With DFT-PBEsol, we obtain for the (11-20) surface of Ge2SeTe (R3m) (4.1 Å film) an EA of 4.08 eV.
With vdW-DF3-opt1, we obtain for the (100) surface of In3GaAlSb5 (Imm2) (4.5 Å film) an EA of 4.10 eV.
Calculations on the (001) surface of beta-bismuth iron oxide (Pnma, #62) (film 5.4 angstroms in thickness) with DFT (r2SCAN) (remark: not the ground state) yield an EA of 3.54 eV.
Calculations on the (001) surface of Pb2CdS3 (Cmcm, #63) (film 5.8 angstroms in thickness) with HSE12 yield an EA of 2.71 eV.
With hybrid DFT (HSE06), we obtain for an atomically thin sheet of chromium thiochloride (CrSCl) (Pmmn, #59) (1-layer) an EA of 5.56 eV.
With hybrid DFT (HSE06), we obtain for the (11-20) surface of CsRhSe2 (P-3m1) (7.7 Å film) an EA of 2.31 eV.
Calculations on the (100) surface of MgHg2S3 (Cmc21, #36) (film 12.3 angstroms in thickness) with hybrid DFT (HSE06) yield an EA of 4.27 eV.
Calculations on the (110) surface of Rb2Cu2HfTe4 (C2/m, #12) (film 11.9 angstroms in thickness) with r2SCAN+SOC yield an EA of 3.47 eV.
With hybrid DFT (HSE06), we obtain for the (11-20) surface of lanthanum iron oxide (LaFeO3) (R-3c, #167) (film 8.2 angstroms in thickness) (remark: doubtful) an EA of 3.70 eV.
Calculations on the (010) surface of Sn2GeSi (Pm, #6) (slab thickness 14.8 Å, H-passivated) with N12 yield an EA of 3.56 eV.
With HISS, we obtain for the (100) surface of KEuPdO3 (C2/m, #12) (film 18.9 angstroms in thickness) an EA of 1.47 eV.
With hybrid DFT (HSE06), we obtain for the (100) surface of Cd3Zn2Te5 (I-4m2) (6.7 Å film) an EA of 3.40 eV.
With r2SCAN+D3(BJ), we obtain for an atomically thin sheet of LiO2Cl (P42/ncm, #138) (number of layers: 2) an EA of 1.97 eV.
Calculations on the (010) surface of diindium trioxide (In2O3) (Pbcn, #60) (film 8.3 angstroms in thickness) with DFT-PBEsol yield an EA of 6.01 eV. Measurements on In2O3 (Ia-3) find an electron affinity of 4.5 eV.
With HISS, we obtain for the (100) surface of Cu2CdSiS4 (I-42m, #121) (film 8.1 angstroms in thickness) an EA of 5.16 eV.
Calculations on the (100) surface of Al2PAs (Pmn21, #31) (film 9.8 angstroms in thickness) with PBEsol+D3(BJ) yield an EA of 3.79 eV.